{"compound": "hafnium titanium vanadium nitride (HfTi₄V₂N₇)", "space_group": "R3m", "system": "-2.25% biaxial strain in the (0001) plane", "method": "GGA-PBEsol", "volume [Å³/atom]": 9}
{"compound": "ordered AlSe₀.₅S₀.₅", "space_group": "P3m1", "system": "+1.5% biaxial strain in the (0001) plane", "method": "r2SCAN+D3(BJ)", "mean electron effective mass [m_e]": 0.51}
{"compound": "ordered InP₀.₈Sb₀.₂", "space_group": "R3m", "system": "+2% biaxial strain in the (11-20) plane", "method": "GGA-PBEsol", "lattice constant c [Å]": 53.26, "density [g/cm³]": 4.894, "mean distance to the nearest neighbour [Å]": 2.595, "shortest distance from Sb to its first shell of neighbours [Å]": 2.746, "longest distance from Sb to its first shell of neighbours [Å]": 2.860, "strain normal to the (11-20) plane [%]": -1.447}
{"compound": "Sn2GeSe6", "space_group": "P-31m", "system": "+2.4% biaxial strain in the (0001) plane, other dimensions held", "method": "r2SCAN0", "calculated smallest direct gap [eV]": 2.186}
{"compound": "ordered In₀.₅Ga₀.₅S₀.₅Se₀.₅", "space_group": "Cm", "method": "PBE+D3(BJ)", "hole mass (harmonic mean over directions) [m_e]": 0.326}
{"compound": "AgNO₂", "space_group": "Imm2", "method": "HSE06@PBE", "calculated smallest direct gap [eV]": 3.292}
{"compound": "hafnium titanium vanadium nitride (HfTiVN₃)", "space_group": "P3̄m1", "system": "P-3m1 order with 0% unlike pairs", "method": "r²SCAN", "formation energy [eV/atom]": -1.7}
{"compound": "titanium sulfide (TiS₂)", "space_group": "P3̄m1", "system": "+1.2% uniaxial strain along [1-100]", "method": "PBE+D3(BJ)", "density of states within about 0.2 eV of the Fermi level [states/eV per atom]": 0.170, "mean Fermi velocity [10⁵ m/s]": 3.208, "energy relative to the unstrained cell [meV/atom]": 1.083, "uniaxial stress, positive in tension [GPa]": 1.612}
{"compound": "ordered Ga₀.₈Al₀.₂P", "space_group": "Imm2", "system": "-3.6% biaxial strain in the (001) plane", "method": "GGA-PBE", "remark": "doubtful: differences from other cells or methods may come from unequal k-meshes, smearings or other settings", "mean electron effective mass [m_e]": 0.31}
{"compound": "ordered GaP₀.₂₅As₀.₅Sb₀.₂₅", "space_group": "Cm", "method": "GFN1-xTB (tight binding)", "remark": "without LO-TO splitting", "highest zone-center phonon frequency [cm-1]": 305}
{"compound": "33R-SiC", "method": "HSE", "calculated smallest direct gap [eV]": 4.132, "expt.": "SiC (cubic, F-43m): smallest direct gap = 6.0 eV (300 K)"}
{"compound": "ordered GeCd₀.₅Zn₀.₅O₂", "space_group": "Cm", "method": "HSEsol", "calculated smallest direct gap [eV]": 2.241}
{"compound": "MgSnTa2O8", "space_group": "Amm2", "system": "on the lattice of MgSnV2O8", "method": "HSE", "calculated smallest direct gap [eV]": 3.186}
{"compound": "intermetallic AuCuSn₂", "space_group": "P3̄1m", "system": "+2.4% uniaxial strain along [1-100]", "method": "PET-OMat-S (machine-learned potential)", "energy relative to the unstrained cell [meV/atom]": 3.011, "uniaxial stress, positive in tension [GPa]": 1.695}
{"compound": "Mo2S3Se", "space_group": "P3m1", "system": "+1.5% uniaxial strain along [1-100]", "method": "rev-vdW-DF2", "volume [Å³/atom]": 19}
{"compound": "Sn2GePb5", "space_group": "Pmm2", "system": "+2% biaxial strain in the (001) plane", "method": "GGA-PBEsol", "density of states within about 0.2 eV of the Fermi level [states/eV per atom]": 0.221, "energy relative to the unstrained cell [meV/atom]": 3.213, "mean in-plane stress, positive in tension [GPa]": 0.698}
{"compound": "Gd₂AuP₂As", "space_group": "Pnma", "method": "PBE+U", "largest spin moment on one atom [μB]": 6.890}
{"compound": "ordered CdS₀.₅Se₀.₅", "space_group": "P3m1", "system": "P3m1 order with 38% unlike pairs", "method": "GGA-PBEsol", "volume [Å³/atom]": 26}
{"compound": "CsCl-type IrAl", "method": "MACE-MPA-0 (machine-learned potential)", "volume [Å³/atom]": 14}
{"compound": "strontium zirconium tin oxide (Sr₂ZrSnO₆)", "space_group": "P4/mmm", "method": "DFT-LDA", "remark": "doubtful", "hole mass (harmonic mean over directions) [m_e]": 1.129}
{"compound": "BaVO3", "space_group": "Pm-3m", "method": "r²SCAN", "remark": "doubtful", "volume [Å³/atom]": 12}
{"compound": "La4PdNiO8", "space_group": "C2/m", "system": "at 3 GPa", "method": "GGA-PBE", "remark": "not the ground state", "density of states within about 0.4 eV of the Fermi level [states/eV per atom]": 0.143, "spin polarisation near the Fermi level [%]": -14.15, "largest spin moment on one atom [μB]": 1.030}
{"compound": "MgGeN₂", "space_group": "P3m1", "system": "-1% biaxial strain in the (0001) plane", "method": "PBE+D3(BJ)", "energy relative to the unstrained cell [meV/atom]": 2.588, "mean in-plane stress, positive in tension [GPa]": -3.305}
{"compound": "MgPb₂TeO₆", "space_group": "Fm3̄m", "system": "+1.5% biaxial strain in the (001) plane", "method": "GGA-PBEsol", "remark": "doubtful", "hole mass (harmonic mean over directions) [m_e]": 1.479}